DFT results

When Hf2S2TeSe (space group P3m1) (-1.2% biaxial strain in the (0001) plane) is calculated with PBE+D3(BJ), the lattice constant a is 3.646 angstrom, the length of lattice vector c is 48.98 angstrom, the mass per unit volume is 7.394 g/cm³, the average nearest-neighbor distance ⟨dNN⟩ is 2.605 angstrom, the min. Se–1NN distance is 2.663 angstrom and the maximum distance from Se to its first-shell neighbors is 2.668 angstrom. We ran GGA-PBEsol on Al₂GaP₃ (space group P3m1) and found that its lattice constant a is 3.861 angstrom, its length of lattice vector c is 9.456 angstrom, its mass per unit volume is 2.946 g/cm³, its average nearest-neighbor distance ⟨dNN⟩ is 2.363 angstrom, its min. P–1NN distance is 2.359 angstrom and its maximum distance from P to its first-shell neighbors is 2.371 angstrom. When YbGePCl (space group R3m) is calculated with rev-vdW-DF2, the lattice constant a is 3.809 angstrom, the length of lattice vector c is 22.79 angstrom, the mass per unit volume is 5.431 g/cm³, the average nearest-neighbor distance ⟨dNN⟩ is 2.608 angstrom, the min. Yb–1NN distance is 2.684 angstrom and the maximum distance from Yb to its first-shell neighbors is 2.849 angstrom. When Hf₂PbSrO₆ (space group P4/mmm) is calculated with GGA-PBE, the lattice constant a is 4.144 angstrom, the length of lattice vector c is 8.293 angstrom, the mass per unit volume is 8.717 g/cm³ and the average nearest-neighbor distance ⟨dNN⟩ is 2.240 angstrom. We ran r²SCAN on Pt₂SrBaO₆ (space group P-6m2) and found that its lattice constant a is 5.564 angstrom, its length of lattice vector c is 5.513 angstrom, its mass per unit volume is 7.990 g/cm³ and its average nearest-neighbor distance ⟨dNN⟩ is 2.187 angstrom. When Al₂YN₃ (space group Cmc2₁) is calculated with GGA-PBEsol, the lattice constant a is 10.13 angstrom, the lattice parameter b is 5.755 angstrom, the length of lattice vector c is 5.104 angstrom, the mass per unit volume is 4.126 g/cm³ and the average nearest-neighbor distance ⟨dNN⟩ is 1.950 angstrom. We ran GGA-PBEsol on In₄PSb₃ (space group P3m1) ((0001) in-plane biaxial strain of +0.8%) and found that its lattice constant a is 4.523 angstrom, its length of lattice vector c is 14.71 angstrom, its mass per unit volume is 5.448 g/cm³, its average nearest-neighbor distance ⟨dNN⟩ is 2.725 angstrom, its min. P–1NN distance is 2.564 angstrom and its maximum distance from P to its first-shell neighbors is 2.696 angstrom. We ran GGA-PBE on Y6TaNbO14 (space group C2/m) and found that its lattice constant a is 10.54 angstrom, its lattice parameter b is 7.447 angstrom, its length of lattice vector c is 7.509 angstrom, its mass per unit volume is 5.812 g/cm³, its average nearest-neighbor distance ⟨dNN⟩ is 2.102 angstrom and its β angle of the conventional unit cell is 90.02 °.